Computed values

- CsInBr3 (001) surface (space group P-1), film 8.7 angstroms in thickness: DFT (PBEsol) ionization potential 5.78 eV
- In4GaP4Sb (010) surface (space group Imm2), film 4.2 angstroms in thickness: hybrid DFT (HSE06) ionization potential 4.95 eV
- Ga3BN2P2 (11-20) surface (space group P3m1), film 5.0 angstroms in thickness: WC ionization potential 5.36 eV
- Zn5S2Te3 (space group I-4m2), (100) surface, 4.1 Å film: DFT (r2SCAN) ionization potential 5.32 eV
- Ca2Ni3O8 (space group C2/m), (110) surface, 15.0 Å film: hybrid DFT (HSE06) ionization potential 6.45 eV
- Ba3IrO6 (010) surface (space group C2/m), film 9.0 angstroms in thickness: HISS (remark: not the ground state; doubtful: the cells may differ in a second way, such as a distortion that only some of them made, so their differences needn't come from the stated change) ionization potential 5.74 eV
- GdCuOSe (100) surface (space group P4/nmm), film 5.8 angstroms in thickness: DFT (PBEsol) ionization potential 3.43 eV
- Pb2Sn4S3Se3 (space group P-3m1), (10-10) surface, 10.8 Å film: BEEF-vdW ionization potential 4.84 eV
- CdSbP (space group C2), (100) surface, 8.8 Å film: HISS ionization potential 5.36 eV
- stannite Ag2CdGeSe4 (100) surface, film 14.7 angstroms in thickness: DFT (r2SCAN) ionization potential 6.04 eV
- MgZn4Se4Te (010) surface (space group Imm2), film 8.2 angstroms in thickness: DFT (PBEsol) ionization potential 5.46 eV
- BaI4 (space group P-1), (100) surface, 17.2 Å film: DFT (r2SCAN) ionization potential 6.25 eV
- Mg2CdN2 (space group I4/mmm), (110) surface, 8.8 Å film: DFT (r2SCAN) ionization potential 4.28 eV
- Sr2HfPbO6 (010) surface (space group P21/c), film 8.8 angstroms in thickness: vdW-DF-C09 ionization potential 5.98 eV
- HfS2, sheet: WC ionization potential 6.34 eV
- In3Al2As4Sb (space group Imm2), (010) surface, 8.5 Å film: r2SCAN+D3(BJ) ionization potential 4.89 eV
- Ga4N3As (010) surface (space group Cm), film 8.4 angstroms in thickness: DFT (r2SCAN) ionization potential 5.12 eV
- Sr5Se4Te (001) surface (space group I4/m), film 12.6 angstroms in thickness: hybrid DFT (HSE06) ionization potential 5.06 eV
- orthorhombic BiF3 (100) surface, film 16.3 angstroms in thickness: DFT (PBEsol) ionization potential 7.25 eV
- Hg3ZnTe4 (space group R3m), (11-20) surface, 4.5 Å film: DFT (PBEsol) ionization potential 5.10 eV
- BaV2F12 (space group P1), sheet, 1 monolayer: SG4 ionization potential 9.76 eV
- BaMgBiH (11-20) surface (space group P3m1), film 9.6 angstroms in thickness: DFT (r2SCAN) ionization potential 4.25 eV
- NaCuC2 (space group P4/mmm), (110) surface, 10.5 Å film: HLE17 ionization potential 6.34 eV
- CsBr, (10-10) film, about 13 Å thick, with K for the outermost Cs: hybrid DFT (HSE06) ionization potential 6.18 eV
- Nb2Sn3S7Se3 (space group Cm), sheet, 1 monolayer: SG4 ionization potential 5.45 eV
- double perovskite Y2CoMnO6 (010) surface, film 5.6 angstroms in thickness: r2SCAN+rVV10 ionization potential 5.37 eV
- Sr2Sb2Te, (101) film, about 12 Å thick (on the ordered crystal's own axes): hybrid DFT (HSE06) ionization potential 2.75 eV
- Ba2SbSnP (100) surface (space group P21/m), film 7.4 angstroms in thickness: DFT (r2SCAN) ionization potential 2.94 eV
- K2OsO2Cl4 (101) surface (space group I4/mmm), film 10.8 angstroms in thickness: hybrid DFT (HSE06) ionization potential 7.17 eV
- CsMgBr3 (10-10) surface (space group P63/mmc), film 19.6 angstroms in thickness: HISS ionization potential 7.01 eV
- Cs4PtO4, (010) film, slab thickness of about 13 Å, indexed in the ordered cell, O atoms nearest the surface replaced with Se: DFT (PBEsol) ionization potential 3.78 eV
- Ga2TeS (space group P-3m1), sheet, 2 ML: DFT-LDA ionization potential 5.54 eV